According to PBE+D3(BJ), the Cd_{Al} defect (site 2 of 4) in Al4Se3S (#156) (substitution level 1/16) (remark: doubtful: the moment doesn't fit the electron count, so bands are partly filled on this k-mesh) has a total magnetic moment per cell of 0.556 μB and a maximum spin magnetic moment on a single atom of 0.022 μB.

According to PBE, O substituting for N in Ca2NCl (P-3m1) (1 in 9) (remark: doubtful) has a total magnetic moment per cell of 0.281 μB and a maximum spin magnetic moment on a single atom of 0.005 μB.